Computed values

According to r2SCAN on HSE06 geometries, a complex of a Cr interstitial defect and substitutional B (Cr(i)–B(Si)) in diamond cubic silicon (charge +1, spin 2, about Cs symmetry, nucleus: Si with 1 B at 2.19 Å, 3 Si at 2.38 to 2.45 Å and 1 Cr at 2.61 Å, 2.61 Å from the atom with the most spin) has a net spin within the atom's Voronoi cell of 0.044 electrons.
At the DD-PBE0 on HSE06 geometries level, a complex of the O vacancy and a C atom occupying a Si lattice site (VO–CSi) in quartz (silica) (P3_221, #154) (charge +1, spin 1/2, about C1 symmetry, nucleus: Si with 3 O at 1.62 Å, with the most spin) (remark: this charge is never the stable one) shows a net spin within the atom's Voronoi cell of 0.706 electrons.
According to r2SCAN on HSE06 geometries, a complex of the N vacancy and a C atom occupying a Si lattice site (VN–CSi) in beta-silicon nitride (charge 0, spin 1/2, on the N site with 3 Si at a mean 1.73 Å, about Cs symmetry, nucleus: Si with 3 N at 1.75 to 1.77 Å, 3.28 Å from the atom with the most spin) has a net spin within the atom's Voronoi cell of 0.011 electrons.
According to r2SCAN on HSE06 geometries, a complex of an O interstitial defect and a F atom occupying a C lattice site (O(i)–F(C)) in 4H-silicon carbide (4H polytype, charge 0, spin 1/2, on the quasi-cubic site of C, about Cs symmetry, nucleus: F with 2 Si at 1.77 Å, part of the defect, 1.77 Å from the atom with the most spin) (remark: probably depends on the cell's size) has a net spin within the atom's Voronoi cell of 0.018 electrons.
At the r2SCAN on HSE06 geometries level, a B interstitial defect (B(i)) in zinc blende SiGe (an ordered alloy, charge 0, spin 1/2, about Cs symmetry, nucleus: Ge with 1 B at 1.98 Å and 2 Si at 2.32 Å, with the most spin) (remark: this charge is never the stable one) shows a net spin within the atom's Voronoi cell of 0.426 electrons.
According to r2SCAN on HSE06 geometries, a La atom occupying a Hf lattice site (LaHf) in baddeleyite-type hafnium oxide (charge 0, spin 1/2, about C1 symmetry, nucleus: La with 7 O at 2.24 to 2.44 Å, part of the defect, 2.36 Å from the atom with the most spin) has a net spin within the atom's Voronoi cell of 0.025 electrons.
According to r2SCAN on HSE06 geometries, F on O's site next to a vacancy of Si in Si2N2O (Cmc21) (charge -2, spin 1/2, about C1 symmetry, nucleus: N with 2 Si at 1.62 Å, 3.11 Å from the atom with the most spin) has a net spin within the atom's Voronoi cell of 0.042 electrons.
At the PBEsol on HSE06 geometries level, Al on Zr's site next to a vacancy of O in HfZrO4 (Pc) (polar orthorhombic phase, Hf and Zr in alternate (001) planes, charge +2, spin 1/2, on the O site with 2 Hf and 2 Zr at a mean 2.19 Å, about C1 symmetry, nucleus: Hf with 7 O at 2.02 to 2.34 Å, 2.34 Å from the atom with the most spin) shows a net spin within the atom's Voronoi cell of -0.005 electrons.